## amorphous InGaZnO<sub>4</sub>, O atom (bonded to 1 In and 3 Zn at 1.93 to 2.16 Å), quenched structure 5, no defects
HSE06 on r²SCAN geometries results
remark: such values missed their lab check; a learned potential made the glass
¹⁷O quadrupole coupling C_Q (eQV_zz/h): 1.69 MHz

## Cl atom elimination from SnClBr<sub>2</sub> upon gas-phase electron capture to leave the SnBr<sub>2</sub>⁻ anion
r²SCAN-D4//ωB97X-D3(BJ) results
remark: not checked against measurements
thermochemical threshold at 0 K: 0.34 eV

## antipolar Pbca ZrO<sub>2</sub> co-doped with 6.25% Y on the cation sublattice and 3.12% F on the anion sublattice, stress-free, Zr<sub>30</sub>Y<sub>2</sub>O<sub>62</sub>F<sub>2</sub> SQS supercell, one configuration
DFT (LDA) results
remark: not checked against measurements
total energy relative to the ferroelectric orthorhombic phase (Pca21): -11.1 meV per formula unit

## SiH<sub>2</sub>OH* on Ru(10-15)
r²SCAN+rVV10//rev-vdW-DF2 results
remark: the same calculation in rev-vdW-DF2 missed its lab check; a bond is so stretched that an adsorbate may be little more than its pieces; some starts fell apart, so it may be short-lived
formation energy relative to H<sub>2</sub>O(g), SiH<sub>4</sub>(g) and H<sub>2</sub>(g): -3.61 eV

## SiHMe3 adsorbed on bare Si0.5Ge0.5(100), with buckled dimers (p(2×2)), coverage 0.82 per nm², intact
ωB97M-V//r²SCAN+rVV10 results
remark: the same calculation in r2SCAN+rVV10 missed its lab check; one random arrangement of the alloy
adsorption energy E<sub>ads</sub> (negative = exothermic): -0.94 eV

## gaseous WO3, 10 Pa diluted in 100 Pa N<sub>2</sub>
unimolecular rate theory on ωB97M-V//PBE0-D3(BJ) results
remark: this method missed its lab check on main-group rates; the fastest channel needs a change of spin, so may be far slower; spin-contaminated
log10 of an upper bound on the total one-step unimolecular decomposition rate in s⁻¹ at 100 °C: -66.1
log10 of an upper bound on the total one-step unimolecular decomposition rate in s⁻¹ at 200 °C: -49.4
log10 of an upper bound on the total one-step unimolecular decomposition rate in s⁻¹ at 300 °C: -38.5
log10 of an upper bound on the total one-step unimolecular decomposition rate in s⁻¹ at 400 °C: -31.0

## the Si adatom on Si-terminated MnP-type NiSi(101), top atoms shifted to the lowest form found in the cut's own cell
RPBE results
remark: the same calculation in r2SCAN missed its lab check on pure metals' adatoms; this form of the face wouldn't be stable in equilibrium
migration barrier along [010]: 0.02 eV

## the reaction CH3CH(CH3)NCHCH3* → CH3CH(CH3)NCCH3* + H* on Si-terminated CoSi2(111)
harmonic transition-state theory on rev-vdW-DF2 results
remark: this method missed its lab check on barriers; the barrier may be too low, as DFT didn't follow the whole path
log₁₀ of the forward rate constant k<sub>f</sub> (s⁻¹) at 200 °C: 9.2
log₁₀ of the forward rate constant k<sub>f</sub> (s⁻¹) at 300 °C: 10.0
log₁₀ of the forward rate constant k<sub>f</sub> (s⁻¹) at 400 °C: 10.5
300 °C reverse rate constant per site at unit coverages, log10(k/s⁻¹): 4.7
log10 γ at 300 °C, γ = reaction probability per gas-surface collision: 0.0

## scandium-doped wurtzite AlN (16.7% of cation sites), (0001)-oriented film at -2% biaxial strain, single Al<sub>40</sub>Sc<sub>8</sub>N<sub>48</sub> special quasirandom structure
DFT-PBEsol results
remark: the same calculation in r2SCAN+rVV10 missed its lab check
ε<sub>xx</sub>^∞ (x ⊥ c): 4.96
out-of-plane optical dielectric constant (parallel to c): 5.22

## Hf<sub>5</sub>NiSn<sub>3</sub> (P6<sub>3</sub>/mcm, #193), r2SCAN-optimized geometry
DFT-r2SCAN results
average Fermi velocity: 3.29 ×10⁵ m/s

## amorphous In-Ga-Zn-O (In:Ga:Zn = 2:3:1), O atom (bonded to 3 Ga at 1.80 to 1.90 Å), quenched structure 1, no defects
HSE06 on r²SCAN geometries results
remark: such values missed their lab check; a learned potential made the glass
¹⁷O quadrupole coupling C_Q (eQV_zz/h): 5.38 MHz

## amorphous Ta<sub>2</sub>O<sub>5</sub> surface with an OH density of 4.7 nm⁻², reaction O-[C3H9Si]* + MoCl5 → O-MoCl4* + [C3H9Si]Cl at a full inhibitor layer of (dimethylamino)trimethylsilane (bound by SiMe3(NMe2) + H* → SiC3H9* + C2H7N; 3.9 per nm²), A = 1.27 nm², P = 10 Pa
transition-state theory on rev-vdW-DF2//r²SCAN+rVV10 results
remark: not checked against measurements; a higher saddle may lie on the way; an unconfirmed saddle; one patch of a glass that a learned potential made; other bonds change too; the slab has a lower form; with estimated vibrations
Arrhenius parameter E<sub>a</sub> for the rate constant from the adsorbed state at 400 °C: 2.99 eV
log10(k/s⁻¹) from the adsorbed state at 400 °C: -9.6
log10(k<sub>rev</sub>/s⁻¹) at 400 °C: 6.8
log10 of the reaction probability at 400 °C: -23.6

## ordered Hf<sub>0.5</sub>Zr<sub>0.5</sub>O<sub>2</sub> (Cmmm, #65), Au<sub>Zr</sub> defect
r²SCAN with HSE06 band edges results
highest stable charge q: 1 e
minimum stable charge state: -3 e

## amorphous Al<sub>2</sub>O<sub>3</sub> surface with an OH density of 7.2 nm⁻², reaction phenol → OPh* + H* (by O-H scission), simulation cell cross-section 1.11 nm²
r²SCAN+rVV10 results
remark: this method missed its lab check on barriers; a lower path may exist; one patch of a glass that a learned potential made; the slab has a lower form
apparent barrier (transition state vs. separated reactants): -0.53 eV

## D513 Cu2Al3(11-20) with a flat, clean surface, slab cell with in-plane area A = 142 Å^2
PBEsol + Boltzmann transport results
remark: the same calculation in r2SCAN missed its lab check on pure metals
surface diffuseness 1 − p (0 = fully specular): 0.276
resistivity increase due to surface scattering times film thickness, per surface, for thick films, averaged over the direction of current flow: 7.44 μΩ cm nm
Δρ·d per surface, thick-film limit, I ∥ [0001]: 10.30 μΩ cm nm
Δρ·d per surface, thick-film limit, I ∥ [1-100]: 4.53 μΩ cm nm
diffuse fraction (1 − p) for the unrelaxed atomic positions, 0 for mirror-like reflection: 0.258
thickness-normalised excess resistivity Δρ·d for one surface of a thick film, 100% diffuse scattering: 26.91 μΩ cm nm

## Lu+Ta co-substituted HfO<sub>2</sub> with the tetragonal P42/nmc structure (cation-site fractions: 12.5% Lu, 12.5% Ta), stress-free, Hf<sub>24</sub>Lu<sub>4</sub>Ta<sub>4</sub>O<sub>64</sub> SQS supercell, one configuration
DFT-PBEsol results
remark: the same calculation in r2SCAN+rVV10 missed its lab check; the tetragonal cell is distorted, and is tetragonal only on average
orientationally averaged static dielectric constant, clamped cell: 43.1
smallest principal value of ε<sub>r</sub>^S (static): 23.9
middle principal static relative permittivity at fixed strain: 47.8
largest principal static relative permittivity ε^S: 57.4

## amorphous In-Ga-Zn oxide (In:Ga:Zn = 5:1:6), In atom (bonded to 6 O at 2.06 to 2.28 Å), defect-free, quenched sample 1
LAK on r²SCAN geometries results
remark: such values missed their lab check, which had only other elements; a learned potential made the glass
nuclear quadrupole interaction constant C_Q(¹¹⁵In): 176 MHz

## an O vacancy with added 2 H near the interface of amorphous SiO2 on amorphous InGaZnO4, 0.7 Å into the amorphous InGaZnO4 from interface 2
DFT-HSE06 results
remark: one site in one model
net spin moment of the cell at charge 0: 0.00 μ_B

## bare Mo(110), reaction Mo(NtBu)2(NMe2)2 → Mo(NtBu)2(NMe2)* + NMe2* (Mo(NtBu)2(NMe2)2 = bis(tert-butylimido)bis(dimethylamido)molybdenum) at a full inhibitor layer of 3-hexyne (bound by hexyne → C6H9* + ½ H2; 3.3 per nm²), 1.54 nm² cell
rev-vdW-DF2//r²SCAN+rVV10 results
remark: not checked against measurements; from a constrained structure, not a true saddle; its electronic state is in doubt
activation barrier relative to the adsorbed state: 4.04 eV

## the second transition state in the aqueous cleavage of the Si-O bond of Si(OH)3-OHf(OH)3 (a cluster model of a silicate of Hf) by HF2⁻, 3 further explicit waters, etchant at 1 mol/L, associative path; at this point: Si-O breaks
B3LYP-D4/C-PCM results
r(Si–O_leaving): 2.266 Å
abs(ν<sub>imag</sub>): 147 1/cm

## amorphous In-Ga-Zn-O (In:Ga:Zn = 3:2:1), In atom (neighbours O at 2.09, 2.11, 2.13, 2.17, 2.40 and 2.55 Å; nearest metal Zn at 2.80 Å; 4.37 Å from the defect) at an O vacancy (charge +1; the missing O was bonded to 1 In, 1 Ga and 1 Zn; nearest metals In at 2.2 Å, Ga at 2.5 Å, Zn at 2.6 Å, Zn at 2.7 Å and In at 3.4 Å)
LAK on r²SCAN geometries results
remark: a learned potential made the glass; it may ionize in a larger cell; this form is never the stable one in HSE06
s-projected atomic spin population (PAW sphere): 0.009 electrons
p-projected spin density integrated over the atomic PAW sphere: 0.000 electrons
net spin of d character in the atom's projector augmented-wave sphere: 0.000 electrons

## non-crystalline In-Zn oxide of metal composition In:Zn = 1:1, O atom (bonded to 2 In and 1 Zn; 3.99 Å from the defect) at an O vacancy (charge +2; the missing O was bonded to 2 In and 1 Zn; nearest metals In at 2.0 Å, In at 2.1 Å, Zn at 2.8 Å, Zn at 3.3 Å and Zn at 3.5 Å)
DFT-r2SCAN results
remark: such values missed their lab check; a learned potential made the glass
¹⁷O quadrupole coupling C_Q (eQV_zz/h): 5.01 MHz
quadrupolar asymmetry parameter η<sub>Q</sub>: 0.53

## amorphous In-Ga-Zn oxide (In:Ga:Zn = 2:1:2), O atom (bonded to 2 In and 2 Zn; 3.10 Å from the defect) at an O vacancy holding one H (charge -1; as H on metal; the missing O was bonded to 1 In, 1 Ga and 1 Zn; nearest metals Ga at 1.9 Å, Zn at 1.9 Å, In at 2.2 Å, In at 3.5 Å and Ga at 3.5 Å)
DFT-r2SCAN results
remark: such values missed their lab check; a learned potential made the glass; it may ionize in a larger cell; metals trap two of the electrons, and in HSE06 such forms are almost never as stable as charge +1
¹⁷O quadrupole coupling C_Q (eQV_zz/h): 3.40 MHz
quadrupolar asymmetry parameter η<sub>Q</sub>: 0.31

## one additional N atom incorporated in an amorphous Ti<sub>37</sub>Al<sub>27</sub>C<sub>36</sub> matrix, mean of the supercells, without zero-point correction
DFT-r2SCAN results
remark: not checked against measurements; the glass itself settled at a site, which makes this unsure; a learned potential made the glass
dissolution energy per atom from gaseous N<sub>2</sub> at the most stable site: -2.31 eV